First-principles data

| Compound | Space group | System | Functional | Result |
|---|---|---|---|---|
| GePtSc | Pnma | - | DFT-PBEsol | density of states within about 0.4 eV of the Fermi level 0.423 states/eV per atom |
| Cu3Au-type Cu3Pt | - | iron incorporated on the platinum sublattice (Fe(Pt)), x_Fe = 25% | DFT-r2SCAN | density of states within about 0.4 eV of the Fermi level 0.473 states/eV per atom; spin polarisation near the Fermi level -41.63 %; net spin moment of the cell 3.31 μB; largest spin moment on one atom 3.163 μB |
| Ni3Si8Ti | C2/m | - | DFT-HSE06 | density of states within about 0.4 eV of the Fermi level 0.302 states/eV per atom |
| CsCl-type AlIr | - | tin incorporated on the iridium sublattice (Sn(Ir)), 1/16 substitution | r2SCAN+rVV10 | density of states within about 0.4 eV of the Fermi level 0.370 states/eV per atom |
| NO3Zr8 | C2/m | neutral vacancy on the zirconium sublattice (V(Zr)) (site 1 of 3), periodic cell with 36 atoms | DFT-HSE06 | density of states within about 0.4 eV of the Fermi level 0.356 states/eV per atom |
| ordered LaNiGe0.5Si0.5 | P4mm | - | optB88-vdW | density of states within about 0.4 eV of the Fermi level 0.806 states/eV per atom |
| CGe7 | Pmm2 | aluminum incorporated on the germanium sublattice (Al(Ge)) (site 1 of 5), 1/56 substitution | BEEF-vdW | density of states within about 0.4 eV of the Fermi level 0.089 states/eV per atom |
| TaTiW4 | Cmmm | scandium incorporated on the titanium sublattice (Sc(Ti)), 1/6 substitution | r2SCAN+D3(BJ) | density of states within about 0.4 eV of the Fermi level 0.696 states/eV per atom |
| CaY3 | P-6m2 | - | r2SCAN+D3(BJ)-ATM | density of states within about 0.4 eV of the Fermi level 1.606 states/eV per atom |
| YSc2GaO | Cmcm | - | DFT-r2SCAN | density of states within about 0.4 eV of the Fermi level 0.709 states/eV per atom; shear modulus (Hill average) 62.54 GPa; Young's modulus (Hill average) 153.6 GPa; energy of mixing from Y3GaO and Sc3GaO in the Cmcm structure 53.18 meV/atom; Poisson's ratio (Hill average) 0.228; longitudinal speed of sound in a polycrystal 6.045 km/s |
| AuPt3Si4Sr2 | P-4m2 | - | r2SCAN+rVV10 | density of states within about 0.4 eV of the Fermi level 0.399 states/eV per atom |
| RuCuPt3Al2 | I4mm | - | DFT-HSE06 | density of states within about 0.4 eV of the Fermi level 0.441 states/eV per atom |
| AuY2Zn7 | C222 | indium incorporated on the zinc sublattice (In(Zn)) (site 2 of 5), 1/21 substitution | SG4 | density of states within about 0.4 eV of the Fermi level 0.526 states/eV per atom |
| ordered In0.75Ga0.25Bi | P-43m | silicon incorporated on the gallium sublattice (Si(Ga)), 1/4 substitution | DFT-r2SCAN | density of states within about 0.4 eV of the Fermi level 0.419 states/eV per atom |
| Ni3Cu | C2/m | Pd substituting for Ni (next to 4 Cu and 8 Ni), 1 in 27 | DFT-PBEsol | density of states within about 0.4 eV of the Fermi level 1.342 states/eV per atom; spin polarisation near the Fermi level -52.80 %; net spin moment of the cell 13.81 μB; largest spin moment on one atom 0.554 μB |
| Hf2TaS4Se2 | P-3m1 | Te substituting for S (site 1 of 2), 25% Te | MS1 | density of states within about 0.4 eV of the Fermi level 0.334 states/eV per atom |